Simulation summary

Formula & Space group & System & Functional & Remark & Result \\
\hline
orthorhombic manganese boride Mn3B4 & Immm & - & r²SCAN & - & net magnetic moment 0.94 μB/atom \\
Ni2Si & Fm-3m & - & LDA & - & lowest optical phonon at the zone centre (negative if imaginary) 260.4 cm⁻¹ \\
rhombohedral Al5As2Sb3 & R-3m & [0001] axis strained uniaxially by -1% & r²SCAN & - & density of states within about 0.2 eV of the Fermi level 0.361 states/eV per atom; energy relative to the unstrained cell 0.630 meV/atom; uniaxial stress, positive in tension -0.989 GPa \\
Zn3Cd5Se4Te4 & Cm & - & r²SCAN & - & hole mass (harmonic mean over directions) 0.250 m_e; median energy of the optical transitions 4.867 eV \\
MgCdZnSe3 & Imm2 & - & PBEsol+D3(BJ) & - & formation energy -0.74 eV/atom \\
C22H18B2 & P21/c & - & HSE06+D3 & - & shortest distance from H to its first shell of neighbours 1.082 Å; longest distance from H to its first shell of neighbours 1.095 Å \\
trigonal Mo3VS3Se5 & P3m1 & - & LDA & doubtful: it includes the strain energy of another functional's geometry & formation energy -0.84 eV/atom \\
trigonal In2B2N3As & P3m1 & - & rev-vdW-DF2 & doubtful & density of states within about 0.2 eV of the Fermi level 0.430 states/eV per atom \\
tetragonal intermetallic Pt4CoAl5 & P4/mmm & [001]–[100] shear strain: +3% & LDA & doubtful: the run may have ended in a false, metastable or unconverged electronic or spin state & spin polarisation near the Fermi level -4.96 %; largest spin moment on one atom 0.369 μB \\
tetragonal intermetallic Nb3Mo5 & P4/mmm & - & WC & - & density of states within about 0.2 eV of the Fermi level 0.503 states/eV per atom \\
tetragonal copper gallium vanadium sulfide Cu2GaVS4 & I-4 & - & WC & - & calculated band gap 0.36 eV \\
hexagonal magnesium cobalt arsenide MgCo6As4 & P-6m2 & - & PET-OMat-S (machine-learned potential) & - & shear modulus (Hill average) 69.91 GPa; Young's modulus (Hill average) 183.7 GPa; elastic constant C11 271.3 GPa; elastic constant C12 117.9 GPa; elastic constant C13 121.1 GPa; elastic constant C33 222.8 GPa \\